First-principles data

Formula  Space group  Theory  Remark  Energy of mixing from NaH and RbH in the Fm-3m structure [meV/atom]
rubidium sodium hydride (RbNaH2)  P4/mmm  PBE  doubtful: the cell and its end members may not have kept one structure  101.7